Formula & Theory & Shortest nearest-neighbour distance across the interface [Å] & Interface dipole barrier [eV] \\
\hline
MoSi$_{2}$ (101)/As$_{2}$Se$_{3}$ (010) stack, coincidence cell 2 & r2SCAN+rVV10 & 2.27 & 0.322 \\